MgPdPtGe2 in I-4m2; PBEsol+DMFT; calculated bandgap energy 0.00 eV